Simulation summary

Compound, Space group, System, Theory, Remark, "Equilibrium Ea for Hf-vacancy-assisted diffusion from the ground-state site, Hf-rich [eV]", "Equilibrium activation energy for diffusion by the N vacancy mechanism, relative to its most stable site (Hf-rich limit) [eV]", "Equilibrium activation energy for diffusion by the Hf vacancy mechanism, relative to its most stable site (N-rich limit) [eV]", "Equilibrium Ea for N-vacancy-assisted diffusion from the ground-state site, N-rich [eV]"
HfN, "Fm-3m, cubic", "Bi dissolved, chemical potentials bounded by the elemental phases or spontaneous vacancy formation, competing compounds not considered", DFT-r2SCAN, this method missed its lab check, 4.90, 4.21, 4.02, 6.87